First-principles data

cubic ordered In0.75Ga0.25P (space group P-43m); PBEsol's bands and phonons, by Fröhlich's formula; Fröhlich parameter max(αe, αh) 0.2